With HSE12s, we obtain for Sc6In3PN2 [C2/m] a volume per atom of 19 A^3/atom.
With DFT-r2SCAN, we obtain for WFe2 [Fd-3m] a lowest optical-branch frequency at the BZ center (negative for an imaginary mode) of 130.1 cm^-1.
Calculations on Fr2MgTe2 (francium magnesium telluride) [No. 72] with PET-MAD-S 1.6 (machine-learned potential) yield a shear modulus (VRH average) of 6.51 GPa, a VRH-averaged elastic modulus E of 16.75 GPa, a Poisson's ratio (Voigt–Reuss–Hill average) of 0.287, a longitudinal sound speed in the polycrystalline material of 2.049 km/s, a S-wave velocity of the polycrystalline material of 1.120 km/s and a Debye temperature from elastic constants of 103.5 K.
Calculations on MnRb2I5Br [No. 107] with DFT-r2SCAN yield a density of states within about 0.2 eV of the Fermi energy of 0.309 states/eV per atom, a near-EF spin polarization of 35.43 % and a maximum local spin moment of 3.644 Bohr magnetons.
With HSE12, we obtain for HfTaCd [P4/nmm] (on the lattice of HfTaAg) a density of states within about 0.2 eV of the Fermi energy of 0.450 states/eV per atom.
With DFT-PBEsol, we obtain for Al4CO4 [I-4] a Debye temperature from elastic constants of 670.3 K.
Calculations on Pb3Hf2SnO9 (lead hafnium tin oxide) [No. 156] with DFT-r2SCAN yield a me* of 0.37 m_e.
Calculations on YGe3 [Cmcm] (-2% uniaxial strain along [010]) with DFT-r2SCAN yield an a-axis lattice constant of 4.043 Å, a b-axis length of 20.68 Å, a lattice parameter c of 3.914 Å, a crystallographic density Dx of 6.228 g/cm3, an average nearest-neighbour interatomic distance of 2.598 Å and a shortest bond length from Y to its first coordination sphere of 2.960 Å.
With DFT-HSE06, we obtain for Ga3BP3Sb [No. 38] a B0 of 89 GPa.
With MACE-MPA-0 (machine-learned potential), we obtain for the Ca-Rh-Pd-Ga compound Ca2RhPdGa [No. 44] a volume per atom of 21 A^3/atom.
Calculations on ordered In0.5Ga0.5As [No. 26] with PET-MAD-S 1.6 (machine-learned potential) yield a volume per atom of 26 A^3/atom.
With DFT-PBEsol, we obtain for Ti2TaZrN4 [I4/mmm] a ΔHf of -1.7 eV atom⁻¹.